Calculated properties

Crystal	System	Method	Remark	Result
inward transport of carbon atoms at the (111)-oriented molybdenum surface	C areal density 1.9 nm⁻², from the energetically preferred site in the top 2.15 Å to that 2.15–4.3 Å below the surface	RPBE on rescaled rev-vdW-DF2 geometries	the same calculation in rev-vdW-DF2 missed its lab check	overall energy barrier without zero-point correction 1.66 eV
α-Al2O3	Bi incorporated on the Al sublattice, spin state with total moment 1 μB for defect charge -1 and 0 μB for defect charge -2	HISS	such values missed their lab check	E_opt (vertical), electron photoionization to the conduction band from charge -2 3.17 eV; Eem^vert (h⁺ capture, initial q = -2) 6.28 eV
gas-phase ligand-exchange reaction GaH2(C2H5) + AlH3 → GaH3 + AlH2(C2H5)	-	collision-limit rate theory on CCSD(T)//ωB97X-D3(BJ)	not checked against measurements; no saddle was found, and the real rate may be far lower; the pair may be trapped as a complex	log10 of the upper-bound bimolecular rate constant in cm³/(molecule·s) at 100 °C (high-pressure limit) -9.5; log10 of the upper-bound bimolecular rate constant in cm³/(molecule·s) at 200 °C (high-pressure limit) -9.5; log10 of the upper-bound bimolecular rate constant in cm³/(molecule·s) at 300 °C (high-pressure limit) -9.4; log10 of the upper-bound bimolecular rate constant in cm³/(molecule·s) at 400 °C (high-pressure limit) -9.4
AlN	vanadium incorporated on the Al sublattice, spin state with total moment 2 μB for defect charge 0 and 3 μB for defect charge -1	r²SCAN	such energies were too low in their lab check	E_opt (vertical), electron photoionization to the conduction band from charge -1 1.46 eV; Eem^vert (h⁺ capture, initial q = -1) 3.45 eV; vertical absorption energy for exciting a valence band electron to the defect at charge 0 4.89 eV
hydroxylated anatase TiO2(001), with 4.7 terminal OH per nm²	etch step *Ti + *OH + HCl(g) → *Ti-Cl + H2O(g) (HCl turning OH into H2O), surface unit cell of 1.28 nm²	r2SCAN+rVV10	not checked against measurements; other bonds change too	best-site net reaction energy including product desorption, relative to the separated reactants -0.06 eV
oxygen vacancy (V_O) in amorphous indium gallium magnesium oxide with In:Ga:Mg = 1:1:1	site mean, EF set to the CBM, μ = ½E(O2)	HISS	a learned potential made the glass; not checked against measurements; at some sites another trap is over 1 eV lower	E^f (q = 0) 4.09 eV
an antiparallel bilayer of GaSe-type GaTe in AbbA AccA stacking	sites lettered from the bottom, anions in capitals	optB86b-vdW	not checked against measurements; sensitive to the choice of valence shells	ΔE w.r.t. AbbA BaaB stacking 87.88 meV per unit cell; vdW gap d_vdW (atomic plane to atomic plane) 4.206 Å
gaseous Hf(OH)4	name: tetrahydroxohafnium	binary-encounter-Bethe (BEB) theory on G0W0 levels//ωB97X-D3(BJ)	not checked against measurements	12 eV total electron ionisation (EI) cross-section 0.153 Å²; 15 eV total electron ionisation (EI) cross-section 1.60 Å²; 20 eV total electron ionisation (EI) cross-section 4.18 Å²; 30 eV total electron ionisation (EI) cross-section 7.88 Å²; 50 eV total electron ionisation (EI) cross-section 11.4 Å²; 70 eV total electron ionisation (EI) cross-section 12.6 Å²
clean c-TaN(100) with a distorted structure	C atom (bonded to H, 2 C and Pt) of intact adsorbed Pt(MeCp)Me3, 0.65 nm⁻² coverage	r2SCAN ΔSCF on r2SCAN+rVV10 geometries	not checked against measurements; the thin slab distorts; the surface is metastable, as it has a lower form; partly dissociated, with a bond stretched by over 18%; the slab is probably too thin, so it may be 0.4 eV off	core-level C 1s binding-energy shift (relative to C bonded to H, 2 C and Pt in gaseous Pt(MeCp)Me3, 1.42, 1.43 and 2.33 Å from its heavy neighbours, after adding the adsorbate-free surface's work function) -1.81 eV; initial-state part of the C 1s shift (relative to C bonded to H, 2 C and Pt in gaseous Pt(MeCp)Me3, 1.42, 1.43 and 2.33 Å from its heavy neighbours, after adding the adsorbate-free surface's work function) -0.08 eV; final-state (screening) part of the C 1s shift (relative to C bonded to H, 2 C and Pt in gaseous Pt(MeCp)Me3, 1.42, 1.43 and 2.33 Å from its heavy neighbours, after adding the adsorbate-free surface's work function) -1.73 eV
reaction Co(iPr-amd)2* → Co(CH3CH(CH2)NC(CH3)NCH(CH3)CH3)(iPr-amd)* + H* on Co/Si-terminated CoSi(100) precovered with 3.8 I per nm²	1.56 nm² cell, iPr-amd: N,N'-diisopropylacetamidinate	optB88-vdW//rev-vdW-DF2	the same calculation in rev-vdW-DF2 missed its lab check on clean surfaces' barriers; the barrier may be too high, as the path starts above the reactants' lowest state; the search may have missed a lower arrangement of the layer; the clean surface was searched harder than the layer; it binds differently on the clean surface	change in transition-state energy from the clean surface, with both energies relative to the gas 2.45 eV
first transition state in the aqueous oxidation of the Si-Sb bond of SiF3-SbH2 (a cluster model of antimony-doped silicon) by peracetic acid	3 further explicit waters, etchant at 1 mol/L, multistep oxidation; at this point: Si-O forms and H transfer	ωB97M-V/SMD//B3LYP-D4	-	Wiberg bond order between the central Si and the leaving Sb 0.95; q_IAO(central Si) 1.60 e; net atomic charge of the leaving Sb from IAO population analysis 0.20 e; Wiberg bond order of the Si–O bond being formed 0.29
amorphous multicomponent oxide with In, Ga and Zn cations in a mole ratio of 1:3:6	Zn atom (bonded to 3 O and 1 H; to 4 O without the defect; 1.93 Å from the defect) at an O vacancy holding two H (charge 0; as two H on metals; the missing O was bonded to 2 Ga and 1 Zn; nearest metals Ga at 1.8 Å, Ga at 1.9 Å, Zn at 2.5 Å, Ga at 2.6 Å and Zn at 3.2 Å)	LAK on r2SCAN geometries	such values missed their lab check; a learned potential made the glass	⁶⁷Zn NQCC (C_Q) 41.2 MHz